Computed values

amorphous In-Ga-Zn oxide (In:Ga:Zn = 3:2:1), In atom (with a share of the trapped electrons; neighbours O at 2.06, 2.20, 2.25, 2.26 and 2.42 Å; nearest metal In at 2.93 Å; 3.33 Å from the defect) at an O vacancy holding one H (charge -1; as H on metal; the missing O was bonded to 2 In and 1 Ga; nearest metals Ga at 1.9 Å, In at 2.3 Å, In at 2.3 Å, In at 3.3 Å and In at 3.5 Å)
functional: LAK on r2SCAN geometries
remark: such values missed their lab check, which had only other elements; a learned potential made the glass; it may ionize in a larger cell; metals trap two of the electrons, and in HSE06 such forms are almost never as stable as charge +1
quadrupole coupling C_Q of ¹¹⁵In: -171 MHz
field-gradient asymmetry η: 0.69